compound	space group	system	experiment	method	calculated band gap [eV]
sodium indium selenide NaInSe₂	C2	in the NaInS₂ lattice	-	DD-r²SCANH	2.7
erbium indium sulfide Er₂In₂S	R3̄m	-	-	HSE06	0.0
potassium cadmium lead oxide K₂CdPbO₄	P2/m	-	-	evGW@r²SCAN	2.5
ordered SnSi₁.₅Ge₀.₅C₂	P3m1	+1% strain along the [112̄0] axis, no transverse cell relaxation	-	LDA+SOC	0.0
ilmenite cadmium metastannate	R3̄	[112̄0] axis strained uniaxially by +0.75%	unstrained CdSnO3 (ilmenite, R-3): band gap = 3.07 eV	LDA	0.9
Al₂GaB₂N₅	R3m	(0001) plane strained biaxially by -2.25%	-	HSE06	3.5
sodium gold zirconium telluride NaAu₃ZrTe₄	P4̄3m	-	-	MS1	0.6
Ti-Ta-In compound Ti₃TaIn₂	P3̄m1	-	-	WC	0.0